Calculated properties

formula; symmetry; theory; remark; result
Mg2Cd3SeTe4; #160; vdW-DF3-opt1; -; hole mass (harmonic mean over directions) 0.232 m_e
Sr2SCl2; R-3m; r²SCAN+D4; -; hole mass (harmonic mean over directions) 1.288 m_e
BaMgBiH; #129; r²SCAN; -; hole mass (harmonic mean over directions) 0.299 m_e
KLaTi2O6; #44; r²SCAN+D3(BJ); doubtful; hole mass (harmonic mean over directions) 2.348 m_e
Ba4Se3Te; #47; r²SCAN; -; hole mass (harmonic mean over directions) 0.516 m_e
GaPOSe3; #1; PBEsol; doubtful; hole mass (harmonic mean over directions) 1.075 m_e
Mg3NBi; #221; r²SCAN; -; hole mass (harmonic mean over directions) 0.161 m_e
GaClBrI; #11; LDA; doubtful; hole mass (harmonic mean over directions) 1.853 m_e
CaSc2Se4; #97; LDA; -; hole mass (harmonic mean over directions) 0.884 m_e
chalcopyrite BeGeN2; -; HLE16; -; hole mass (harmonic mean over directions) 0.605 m_e
CaZrTeO6; #149; PBEsol; doubtful; hole mass (harmonic mean over directions) 8.636 m_e
Pb2Sn2Se2TeS; #8; HSE06; -; "hole mass (harmonic mean over directions) 0.113 m_e; energy of mixing from PbSnSeTe and PbSnSeS in the C2/m structure 4.154 meV/atom"
K2ZnO2; #139; EV93; doubtful; hole mass (harmonic mean over directions) 2.985 m_e
Rb2LiIrBr6; P-3m1; rev-vdW-DF2; -; hole mass (harmonic mean over directions) 2.029 m_e
SrMgO4; #5; MVS; -; hole mass (harmonic mean over directions) 1.809 m_e
Ba3MgO4; Pm-3m; TASK; -; hole mass (harmonic mean over directions) 0.934 m_e
Sc2H2O2SeS; Pm; r²SCAN; doubtful; hole mass (harmonic mean over directions) 0.744 m_e
InGa2PAs2; #119; r²SCAN+D3(BJ); -; hole mass (harmonic mean over directions) 0.130 m_e
SrCaZnN2; I4mm; r²SCAN; doubtful; hole mass (harmonic mean over directions) 0.795 m_e
MnGe2I6; #12; SCAN+rVV10; doubtful; hole mass (harmonic mean over directions) 0.673 m_e
BiInSb2Se6; #8; optB86b-vdW; doubtful; hole mass (harmonic mean over directions) 0.387 m_e
Ra4TeSeF4; #65; r²SCAN; doubtful; hole mass (harmonic mean over directions) 0.813 m_e
Lu2Cu2S2TeSe; #8; GAM; -; hole mass (harmonic mean over directions) 0.379 m_e
Rb5AuI4; #139; LDA; -; "hole mass (harmonic mean over directions) 1.444 m_e; shear modulus (Hill average) 6.17 GPa; Young's modulus (Hill average) 16.49 GPa; elastic constant C11 25.75 GPa; elastic constant C12 22.01 GPa"
InGaAl3Sb5; #44; TM; -; hole mass (harmonic mean over directions) 0.143 m_e
Hg2Zn2S3Se; #160; HLE16; -; hole mass (harmonic mean over directions) 0.459 m_e
ScFClI; #160; rVV10; doubtful; hole mass (harmonic mean over directions) 0.574 m_e
LiLa2AuO2Se2; P-4m2; r²SCAN; -; hole mass (harmonic mean over directions) 0.555 m_e
Cs2Ag2TiTe4; #21; HSE06; doubtful; hole mass (harmonic mean over directions) 0.712 m_e
SrZnO2; #166; PBEsol; -; "hole mass (harmonic mean over directions) 1.326 m_e; shear modulus (Hill average) 13.99 GPa; Young's modulus (Hill average) 39.18 GPa; elastic constant C11 84.53 GPa; elastic constant C12 35.97 GPa"
NaBeP; #129; mBEEF; -; hole mass (harmonic mean over directions) 0.410 m_e
Mo3Te5Se; #146; r²SCAN+rVV10; -; "hole mass (harmonic mean over directions) 0.658 m_e; shear modulus (Hill average) 23.47 GPa; Young's modulus (Hill average) 58.50 GPa; elastic constant C11 132.3 GPa; elastic constant C12 30.09 GPa"